First-principles data

compound & space group & system & experiment & functional & calculated E_g [eV] \\
\hline
SrPt2InSb & P21/m & (010) surface, 6.8 Å film & - & r2SCAN meta-GGA & 0.0 \\
Sc3CoAg2 & Cmmm & (010) surface, 6.8 Å film & - & HSE12s & 0.0 \\
orthorhombic Ni₂CuAl & No. 47 & - & - & PBEsol+DMFT & 0.0 \\
orthorhombic ZnTe (zinc telluride) & No. 59 & - & ZnTe (F-43m): band gap 2.28 eV (298 K) & GGA-PBEsol & 1.2 \\
tetragonal Nb₂VAu₂(001) & No. 139 & 22.8 Å thick film & - & GGA-PBEsol & 0.0 \\
rhombohedral HfZrTaSe₆ & No. 146 & - & - & HSE12s & 0.0 \\
tetragonal MoNi₂ & No. 139 & - & - & HSE06 hybrid DFT & 0.0 \\
monoclinic Sc₂Zr₂Se₅S & No. 6 & - & - & HSE06 hybrid DFT & 0.0 \\
monoclinic Ag₂Al(001) & No. 15 & 11.5 Å thick film & - & HSE06 hybrid DFT & 0.0 \\
Ca2GdYLi4Pb4 & C2/m & - & - & GGA-PBEsol & 0.0 \\
tetragonal Au₂Sn & No. 139 & - & - & HSE06 hybrid DFT & 0.0 \\
tetragonal Na₄UO₅(001) & No. 87 & 6.9 Å thick film & - & HSE06 hybrid DFT & 3.7 \\